Computed values

crystal, space group, method, magnitude of e²qQ/h at the Ir site [MHz], highest nuclear quadrupole resonance frequency of iridium [MHz]
BaIrH5, Pna21, r²SCAN, 561, 283